First-principles data

HSE06 gives a complex of Zr on the Si site and Zr on the Si site in alpha-quartz silica in P3₂21 (total magnetic moment 0 μB for q = 0 and 1 μB for q = -1, metastable configuration at q = -1) (remark: the same atoms are lower as another defect; the pair isn't bound at some charges; one vibration describes it poorly; such barriers missed their lab check, and real ones can be far lower) a classical capture barrier from the configuration-coordinate curves (electron capture at charge 0) of 0.23 eV.
LAK on r2SCAN geometries predicts that an O atom (bonded to 1 Ga and 2 Zn; 3.61 Å from the defect) at an O vacancy holding one H (charge +1; as H on metal; the missing O was bonded to 2 In and 2 Zn; nearest metals Zn at 1.9 Å, In at 2.0 Å, Zn at 2.3 Å, In at 2.4 Å and Ga at 3.4 Å) in amorphous InGaZnO4 (cooled at 3 K/ps) (remark: such values missed their lab check; a learned potential made the glass) has a quadrupole coupling C_Q of ¹⁷O of 4.82 MHz.
r2SCAN+rVV10 gives the etch step *Hf + *OH + HF(g) + NH3(g) → *Hf-F + H2O(g) + NH3(g) (HF turning OH into H2O, with NH3 as the proton's relay) on amorphous HfO₂ (6.7 OH/nm²) (surface area of 1.19 nm² per cell) (remark: one patch of a glass that a learned potential made; the saddle covers only a later part of the step) a Hf-F distance at the transition state (a bond that the reaction forms) of 2.00 Å, a N-H distance at the transition state (a bond that the reaction forms) of 1.03 Å, a O-H distance at the transition state (a bond that the reaction forms) of 1.16 Å, a F-H distance at the transition state (a bond that the reaction breaks) of 1.78 Å, a N-H distance at the transition state (a bond that the reaction breaks) of 1.35 Å and a O-Hf distance at the transition state (a bond that the reaction breaks, shorter of two) of 2.18 Å.
DD-PBE0 predicts that oxygen vacancy (V_O) in amorphous tin zinc oxide with Sn:Zn = 1:1 (E_F − E_CBM = 0, Δμ = 0 with respect to ½O₂) (remark: a learned potential made the glass; not checked against measurements) has a standard deviation over sites of the formation energy (charge +2) of 0.71 eV.
HSE06 gives V_O near the Al₂O₃/InP(001) interface (In-terminated InP) (0.7 Å into the amorphous Al2O3 from interface 2, the lower cation-terminated (001) face of InP against Al2O3, at a site bonded to 2 Al + 1 In) (remark: one site in one model; a metastable level; a lower structure may be missing; this method missed its lab check) a transition level above valence band of InP (+2/+1) of 0.42 eV, a transition level below conduction band of InP (+2/+1) of 0.90 eV, a transition level above valence band of amorphous Al2O3 (+2/+1) of 1.76 eV and a transition level below conduction band of amorphous Al2O3 (+2/+1) of 3.68 eV.
HSE06 gives a gallium vacancy near the interface of Al₂O₃ with the As-terminated (001) surface of In₀.₅Ga₀.₅As (interface 1 (Al₂O₃ on the upper As-terminated (001) face of In₀.₅Ga₀.₅As), 5.4 Å into In₀.₅Ga₀.₅As, bonded to 4 As) (remark: one site in one model; not converged with the cell's size; this method missed its lab check) an effective correlation energy U (charge -2) of -0.08 eV.
transition-state theory with Eckart tunneling on ωB97M-V//ωB97X-D3(BJ) gives the gas-phase proton-transfer reaction WCl₃F₂ + HF → WCl₂F₃ + HCl (remark: this method missed its lab check on rates; overstated, as the saddle lies below the reactants; strong spin-orbit coupling is left out) a log10 of the reaction probability per collision (100 °C, high-pressure limit) of -1.1, a log10 of the reaction probability per collision (200 °C, high-pressure limit) of -1.8, a log10 of the reaction probability per collision (300 °C, high-pressure limit) of -2.2 and a log10 of the reaction probability per collision (400 °C, high-pressure limit) of -2.4.
HISS predicts that interstitial O near the interface of amorphous Al2O3 on amorphous In3GaZn2O8 (2.6 Å into the amorphous In3GaZn2O8 from interface 2, bonded to 1 O + 1 Zn at charge +1, bonded to 1 Ga + 1 In + 1 Zn at charge -2, Fermi level at the VBM of amorphous In3GaZn2O8, against O2 molecules) (remark: one site in one model; its depth differs with its charge; not checked against measurements) has a formation energy (charge -2) of 4.39 eV.
r2SCAN+rVV10 gives the etch step (*Ge)GeH2F + HF(g) → *GeH + GeH2F2(g) (HF breaking the last Ge-Ge back bond) on H-covered Ge(111) with one adatom bound to each topmost Ge (simulation cell of 1.25 nm²) a zero-point correction to the activation barrier (from the adsorbed state) of -0.13 eV, a zero-point correction to the transition-state energy (relative to the separated reactants) of -0.06 eV, a zero-point correction to the adsorption energy before reaction of 0.07 eV and a zero-point correction to the reaction energy (from the separated reactants to the separated products) of 0.00 eV.
HSE06 predicts that W on C's site in C in Fd-3m (charge +1, spin 1/2, about D2d symmetry, nucleus: W with 12 C at 1.86 to 2.60 Å, part of the defect and with the most spin) (remark: transition-metal guests' couplings missed their lab check; much of the isotropic part may be the PAW potential's error; the PAW potential made test molecules' isotropic parts too large; the orbital term is left out, and may be large; the isotropic part lacks core polarization; in a test radical the isotropic part was over 25% off the all-electron value) has a principal ¹⁸³W hyperfine value (smallest in size) of -52.5 MHz, a principal ¹⁸³W hyperfine value (middle in size) of -52.5 MHz and a principal ¹⁸³W hyperfine value (largest in size) of -137 MHz.
r2SCAN on HSE06 geometries gives C on O's site next to Ti on In's site in bixbyite In2O3 in Ia-3 (charge +2, spin 1/2, on the In site with 6 O at a mean 2.19 Å, about C1 symmetry, nucleus: Ti with 5 O at 1.97 to 2.07 Å and 1 C at 1.99 Å, part of the defect, 1.99 Å from the atom with the most spin) a net spin on the atom (in its Voronoi cell) of 0.024 electrons.
PBEsol ΔSCF on r2SCAN geometries gives Ca on Al's site next to Y on Al's site in α-Al2O3 in R-3c (charge -1, atom: Y with 9 O at 2.04 to 3.07 Å, part of the defect) (remark: such values missed their lab check, which had only other elements) a core-level Y 3d binding-energy shift (relative to Y on Al's site at charge 0) of -0.45 eV.
r2SCAN+rVV10 gives one F atom on free-standing graphene with a divacancy rebuilt as three pentagons and three heptagons (remark: bonds of the sheet break open; the atom probably desorbs more easily than it passes) a zero-point correction to the barrier to pass through the sheet from where it lands of 0.02 eV.
ωB97M-V/SMD//B3LYP-D4 with 12 explicit outer waters gives the aqueous equilibrium [Ta(C6H4O2)2(OH)(H2O)2] ⇌ [Ta(C6H4O2)2(OH)2]⁻ + H2O + H⁺ (ligand, in any protonation state: catecholate) (remark: this method missed its lab check; the method's mean absolute error on like measurements is 1.6 log units) a pKa at 25 °C of 1.8 and a standard Gibbs energy of reaction at 25 °C of 10.4 kJ/mol.
ωB97X-D3(BJ) gives the transition state of the gas-phase protolysis Ni(CH2CHCH2)Cp + CH3CH2OH → Ni(CH3CH2O)Cp + CH3CHCH2 (triplet PES) a magnitude of the imaginary frequency of 1362 cm-1, a total Hirshfeld charge on the first reactant's atoms of 0.03 e and a net spin population on the first reactant's atoms of 1.88.
B2GP-PLYP-D3(BJ)//ωB97X-D3(BJ) gives the gas-phase dissociative electron attachment e⁻ + SiCl3(iPr-amd) → SiCl3⁻ + iPr-amd (iPr-amd: N,N'-diisopropylacetamidinato) (remark: not checked against measurements) a thermochemical threshold energy at 0 K of 1.55 eV.
TASK gives substitutional nitrogen (N_O) with additional fluorine near the a-SiO₂/a-InGaZnO₄ heterointerface (within non-crystalline InGaZnO₄, 1.3 Å from interface no. 1) (remark: one site in one model; a metastable level in HSE06; the glass itself may hold the carrier; its depth differs with its charge; the same calculation in HSE06 missed its lab check) a transition level above valence band of amorphous InGaZnO4 (-1/-2) of 1.58 eV.
rev-vdW-DF2 predicts that the reaction TiCl4(g) + 11/2 SiH4(g) → TiSi2(s) + 1/2 SiCl2(g) + 3 SiH3Cl(g) + 13/2 H2(g) (remark: this method missed its lab check, putting depositions too far uphill) has an electronic reaction energy of 0.35 eV, a reaction free energy with each gas at 1 bar (200 °C) of -1.67 eV, a reaction free energy with each gas at 1 bar (300 °C) of -2.05 eV and a reaction free energy with each gas at 1 bar (400 °C) of -2.45 eV.
HISS predicts that substitutional nitrogen (N_O) with additional hydrogen near the a-Al₂O₃/a-InGaZnO₄ heterointerface (within non-crystalline InGaZnO₄, 0.2 Å from interface no. 1) (remark: one site in one model; includes a wider rearrangement of the stack; its depth differs with its charge; the passivant doesn't stay bonded at the defect; an unsure charge correction; not checked against measurements) has a passivation reaction energy (negative if exothermic) exchanging atoms with H2 molecules (Fermi level at mid-gap of amorphous InGaZnO4) of -1.81 eV.
HSE06 on r2SCAN geometries gives a Ga atom (neighbours O at 1.82, 1.82 and 1.95 Å; nearest metal In at 3.05 Å; 1.74 Å from the defect) with the most spin in its sphere at an O vacancy (charge +1; the missing O was bonded to 2 In and 1 Ga; nearest metals Ga at 1.7 Å, In at 2.3 Å, In at 2.4 Å, In at 3.1 Å and Ga at 3.5 Å) in amorphous oxide of In and Ga in the atomic ratio 3:1 (remark: a learned potential made the glass; this form is never the stable one in HSE06) a net s spin on the atom (in its PAW sphere) of 0.093 electrons, a net p spin on the atom (in its PAW sphere) of 0.110 electrons and a net d spin on the atom (in its PAW sphere) of 0.009 electrons.
r2SCAN+rVV10 gives the reaction Al* + 3 F* + 2 CH4(g) → Al vacancy + AlF(CH3)2(g) + 2 HF(g) at a top Al atom (originally bonded to 6 F) on six-coordinate site of α-AlF₃(01-12) (surface area of 1.92 nm² per cell) (remark: this method missed its lab check on which materials etch) an overall reaction energy per atom removed of 9.56 eV.
transition-state theory on RPBE//r2SCAN+rVV10 predicts that the etch step (*N)SiF3 + HCl(g) → *NH + SiClF3(g) (HCl breaking the last Si-N back bond; once the site has reacted with 2 HF) on β-Si₃N₄(0001) at surface densities of 6.0 F nm⁻² and 6.0 NH nm⁻² (simulation cell of 1.50 nm²) (remark: r2SCAN+rVV10 missed its lab check on barriers) has a log10 of the rate of crossing the barrier in s⁻¹ (from the gas at 1 Torr, per free site, 25 °C) of -22.1, a log10 of the rate of crossing the barrier in s⁻¹ (from the gas at 1 Torr, per free site, 250 °C) of -11.6 and a log10 of the rate of crossing the barrier in s⁻¹ (from the gas at 1 Torr, per free site, 600 °C) of -6.0.
LAK on r2SCAN geometries gives an O atom (bonded to 2 Ga and 1 Zn; 3.21 Å from the defect) at interstitial H (charge -1; as H on metal; nearest metals Ga at 1.7 Å, Zn at 1.8 Å, Zn at 2.3 Å, Ga at 2.4 Å and Ga at 3.5 Å) in a-InGaZnO (In:Ga:Zn = 1:1:2) (remark: such values missed their lab check; a learned potential made the glass; usually not the lowest form at this charge) a quadrupole coupling C_Q of ¹⁷O of 5.06 MHz.
HISS gives a complex of a vacant Si site and B on the C site in 4H-silicon carbide (h site of Si, k site of C, net magnetization 1 μB in the +2 charge state and 0 μB in the +1 charge state, +1 charge state in a metastable structure) (remark: it has rearranged away from the named sites; a lower state was found; one charge is never the lowest (negative U); the same atoms are lower as another defect; such barriers missed their lab check, and real ones can be far lower) a classical capture barrier from the configuration-coordinate curves (electron capture at charge +2) of 1.52 eV and a Marcus capture barrier (electron capture at charge +2) of 1.33 eV.
harmonic transition-state theory on r2SCAN+rVV10//rev-vdW-DF2 gives the reaction CHCHC* → CHC* + CH* on Al/Cu-terminated η2-CuAl(001) (axes b < c < a) (remark: the same calculation in rev-vdW-DF2 missed its lab check on barriers; the surface itself rearranges; a much lower path may exist) a log10 of the forward rate constant in s⁻¹ (200 °C) of -3.5, a log10 of the forward rate constant in s⁻¹ (300 °C) of -0.7, a log10 of the forward rate constant in s⁻¹ (400 °C) of 1.4 and a log10 of the backward rate constant in s⁻¹ (300 °C, per site at unit coverages) of 1.3.
PBEsol gives the band of the antisymmetric La-O stretch of O bonded to three La (one mode per cell) on fluorinated hexagonal La2O3(0001), with 15.0 F per nm² (1.2 nm² cell) (remark: not checked against measurements; one of several forms of this termination) an infrared intensity (per cell, field normal to the surface) of 47 km/mol.
HSE06 ΔSCF predicts that a Si atom (bonded to 3 O at 1.62 to 1.67 Å and 1 Si at 2.49 Å; 1.3 Å from the defect's centre; 4.6 Å into the amorphous SiO2 from the interface at the C face (000-1) of 4H-SiC) at an O vacancy (charge 0; 4.3 Å into the amorphous SiO2 from the interface at the C face (000-1) of 4H-SiC) in a stack of SiO₂/4H-SiC structure with polar interfaces (remark: atoms' shifts narrowly missed their lab check; one small model of the interface; the frozen core made Si's shifts 12% too large in test molecules) has a core-level Si 2p binding-energy shift (relative to the same atom without the defect) of -0.61 eV.
r2SCAN predicts that vacancy-assisted Ni migration in cubic zirconium carbide in Fm-3m (on the C sublattice, in a pair with one C vacancy) (remark: not checked against measurements; activation energies built on it missed their lab check) has a migration barrier (in all three dimensions) of 2.69 eV and a top of the highest hop in which the guest moves (above the lowest guest-vacancy pair) of 0.87 eV.
LAK on r2SCAN geometries predicts that a Ga atom (bonded to 4 O; 3.80 Å from the defect) at an O vacancy holding two H (charge 0; as two H on metals; the missing O was bonded to 1 Ga and 3 Zn; nearest metals Zn at 2.0 Å, Ga at 2.2 Å, Zn at 2.3 Å, Zn at 2.3 Å and Ga at 3.3 Å) in amorphous oxide of Ga and Zn in the atomic ratio 1:2 (remark: such values missed their lab check; a learned potential made the glass) has a quadrupole coupling C_Q of ⁷¹Ga of -14.9 MHz.
rev-vdW-DF2 predicts that the reaction Si2H6* → SiH3SiH2* + H* on Si-terminated PtSi(011) (axes b < a < c) precovered with 4.4 PF3 per nm² (in-plane cell area 1.58 nm²) (remark: this method missed its lab check on clean surfaces' barriers; the layer has a lower arrangement that the search missed; the barrier may be too high, as the path starts above the reactants' lowest state; counts from the reactant's rearranged layer; the top may be too high, as its layer is in a higher form than the reactant's; the search may have missed a lower arrangement of the layer) has an energy of the transition state relative to the gas-phase reactant of 1.12 eV and an energy of the transition state less that on the clean surface, both relative to the gas of 1.22 eV.
HSE06 on r2SCAN geometries gives an In atom (bonded to 6 O; 3.86 Å from the defect) at an O vacancy holding two H (charge 0; as two H on metals; the missing O was bonded to 3 Ga; nearest metals Ga at 1.9 Å, Ga at 2.3 Å, Ga at 2.7 Å, Ga at 3.0 Å and Ga at 3.3 Å) in amorphous oxide of In and Ga in the atomic ratio 1:2 (remark: such values missed their lab check, which had only other elements; a learned potential made the glass; includes a lasting rearrangement of the glass) a quadrupole coupling C_Q of ¹¹⁵In of 215 MHz.
LAK on r2SCAN geometries gives a Ga atom (bonded to 4 O at 1.82 to 1.84 Å) in amorphous oxide of Ga and Zn in the atomic ratio 5:1 (defect-free, melt-quenched sample 5) (remark: such values missed their lab check; a learned potential made the glass; the sign means little, as η is near 1) a quadrupole coupling C_Q of ⁷¹Ga of -7.8 MHz.